DFT results

* InSSb in Cm: r2SCAN (remark: doubtful: it includes the strain energy of another functional's geometry) formation enthalpy -0.44 eV atom⁻¹
* CrNi3 in P4/mmm, Pt(Ni) defect (next to 12 Ni), 1 of 27 replaced: PBEsol ΔE_sub -0.21 eV
* (010)-oriented Hg3SeTe4Zn2 surface in Imm2, t_film = 6.6 Å: PBEsol surface energy per unit area 0.26 J/m²
* Cu2Ge2Np in I4/mmm, Ag(Cu) defect, 1 of 10 replaced: r2SCAN (remark: doubtful: the cells may be in different spin or electronic states, so their differences needn't come from the stated change) D(E) averaged from about 0.4 eV below to about 0.4 eV above EF 0.313 states/eV per atom, electron spin polarization in an energy window around EF 31.83 %
* CdCsKSn in Amm2, K(i)[0] defect, 32-atom supercell, referenced to the pure elements: SCAN+rVV10 (remark: doubtful: it includes the strain energy of another functional's geometry) defect formation energy 0.59 eV
* In4PAs2Sb in P-4m2, C substituting for P, 1 in 4: PBEsol ΔE_sub 3.15 eV
* Al5Cu in P-3m1: r2SCAN D(E) averaged from about 0.4 eV below to about 0.4 eV above EF 0.373 states/eV per atom
* SSe7Sn3V in Pm, 2D form, 2 layers thick: LDA D(E) averaged from about 0.2 eV below to about 0.2 eV above EF 0.330 states/eV per atom, electron spin polarization in an energy window around EF 65.23 %, max. atomic spin moment ms 1.027 μ_B